Computed values

According to r²SCAN, La4Ge3 (space group I-43d) has a formation energy of -1.0 eV per atom.

At the r2SCAN, quasi-harmonic to first order level, Na5Nd4Si4O16F (space group I-4) shows a mean linear thermal expansion coefficient at 300 K from r2SCAN of 11.7 10⁻⁶/K, an average linear thermal expansion coefficient from 300 to 1000 K calculated with r2SCAN of 12.9 10⁻⁶/K, a mode-averaged Grüneisen parameter at 300 K calculated with the r²SCAN functional of 1.46 and a r2SCAN thermal pressure coefficient at 300 K of 3.48 MPa/K.

At the r²SCAN level, the (110) surface of LiFeSi2 (space group Fm-3m) (no spin) shows a surface energy of 1.0 J m-2.

According to r²SCAN, NaBC (space group P63/mmc) has a B0 of 144 GPa.

At the r²SCAN level, NaSbO3 (space group Cmcm) shows an elastic shear modulus of 56 GPa and a Young's modulus of elasticity of 141 GPa.

According to r²SCAN, TiTaCS2 (space group Pnma) has a net magnetic moment μ of 0.0 μB per atom.

At the r2SCAN+rVV10 level, ZnIn22SnO32 (space group P-42m) shows a lowest Drude plasma frequency in any crystal direction of 2.39 eV, an intraband plasma frequency maximised over crystal directions of 2.44 eV, an a-axis plasma frequency of 2.39 eV, a plasma frequency ωp along b of 2.39 eV, an unscreened plasma frequency along c of 2.44 eV and an rms Fermi velocity of 5.27 10⁵ m/s.

At the r²SCAN level, Ca2PtO4 (space group P-62m) shows an average volume per atom of 12 Å³ per atom.

At the r²SCAN level, Mo2Pt (space group Cmcm) shows a formation energy of -0.1 eV per atom.

According to r²SCAN, Mg3B4O (space group P-3m1) has an average volume per atom of 9 Å³ per atom.

At the DD-r2SCANH with spin-orbit coupling level, SbSiTe3 (space group R-3) shows a DD-r²SCANH direct–fundamental gap difference Eg,dir − Eg of 0.00 eV.

According to r²SCAN, C40 TiSi2 (space group P6222) has a London magnetic penetration depth of the defect-free crystal (r2SCAN plus any SOC correction) of 45 nm, an intrinsic coherence length ξ0 (r²SCAN, SOC-corrected where applicable) of 4939 nm, a λ⟨ω²⟩ (r2SCAN, with any SOC correction) of 394 meV² and an Allen-Dynes logarithmic average frequency ωln (r2SCAN, any SOC correction included) of 31.4 meV.

According to r²SCAN, the (2 2 -1) surface of La3Cu3BiSb3 (space group C2) (remark: may be polar) has a surface energy of 1.0 J m-2.

At the HSE06 level, CuCd2Se2I (space group P3m1) shows a calculated Eg^dir of 1.37 eV.

According to r²SCAN, MgAg4Cd3 (space group Im-3m) has an rms Fermi velocity of 14.18 10⁵ m/s.

According to r2SCAN+D4, for the best-conducting or the mean polarisation, Hg9Al2Ge4F24 (space group P-3) has a lowest plasmon energy for the electric field along the most conductive direction or averaged over directions of 4.44 eV.